First-principles data

RbBC7 (space group Ama2) | r²SCAN+rVV10 | crystallographic density Dx 2.43 g/cm^3 | energy relative to the most stable decomposition products -51 meV atom⁻¹ | atomisation energy per atom 6.91 eV/atom
AlO(NO3) (space group Pnma) | an optimally tuned hybrid | theoretical VBM–CBM gap 7.1 eV
Sn3O5 (space group Pmn21) | r²SCAN+rVV10 | ΔEf -1.8 eV/atom
CuNi2PtO5 (space group P-1) | r²SCAN+U | crystallographic density Dx 7.95 g/cm^3 | energy relative to the most stable decomposition products 86 meV atom⁻¹
Li6O2(O2) (space group P-3m1) | r²SCAN | net magnetization 0.0 μB/atom
Ti3ZnN (space group Cmcm) | r²SCAN | shear modulus μ 106 GPa | Young's modulus E 262 GPa
CoBe2Si (space group Fm-3m) | r²SCAN | V/N 9 Å³ per atom
Y2TiAl (space group P1) | r²SCAN (remark: the magnetic order is undecided) | net magnetization 0.0 μB/atom